| crystal | symmetry | system | functional | exfoliation energy at the HSE06+MBD-FI level [meV/Å^2] |
|---|---|---|---|---|
| chromium silicon telluride (CrSiTe₃) | R3̄ | scheme: MBD-FI, parts: layers | HSE06+MBD-FI (on r2SCAN+rVV10's structures) | 15.8 |
| HfSe3 | P21/m | scheme: MBD-FI, parts: layers | HSE06+MBD-FI (on r2SCAN+rVV10's structures) | 17.1 |
| tetragonal ferrous selenide | - | scheme: MBD-FI, parts: layers | HSE06+MBD-FI (on r2SCAN+rVV10's structures) | 17.14 |